Simulation summary

HSE06 + spin-orbit coupling gives free holes in rhombohedral Rb2Sr(SeO4)2 (R-3m, #166) (remark: The holes are so heavy that they may hop rather than move in bands, which the calculation assumes) a thermopower S with 1e+18 carriers/cm³ at 300 K of 810 μV/K, a thermopower S with 1e+19 carriers/cm³ at 300 K of 612 μV/K, a thermopower S with 1e+20 carriers/cm³ at 300 K of 415 μV/K and a thermopower S with 1e+21 carriers/cm³ at 300 K of 226 μV/K.

r²SCAN + spin-orbit coupling gives electron carriers in orthorhombic RbKS (Pnma, #62) a thermopower S with 1e+18 carriers/cm³ at 300 K of -349 μV/K, a thermopower S with 1e+19 carriers/cm³ at 300 K of -164 μV/K and a thermopower S with 1e+20 carriers/cm³ at 300 K of -46 μV/K.